First-principles data

1. PbBi2S4 (R-3m, #166): r²SCAN+rVV10 exfoliation energy 17.5 meV/Å^2, exfoliation energy excluding the vdW contribution 3.1 meV/Å^2